F5Nb2 (Im-3m) by rev-vdW-DF2 (remark: has imaginary modes; open d shells are described poorly without a U) => minimum F-F distance 2.894 Å, d_min(F-Nb) 2.070 Å, minimum Nb-Nb distance 2.797 Å